compound  functional  remark  log10 k_fwd (s⁻¹) at 200 °C  log10 k_fwd (s⁻¹) at 300 °C  log10 k_fwd (s⁻¹) at 400 °C  log10 of the reverse reaction rate per site in s⁻¹ at unit coverages and 300 °C
elementary step CHCHO* + * → C₂H₂* + O* on Ru(0001)  harmonic transition-state theory on optB88-vdW//rev-vdW-DF2  the same calculation in rev-vdW-DF2 missed its lab check on barriers  2.2  4.0  5.3  -4.8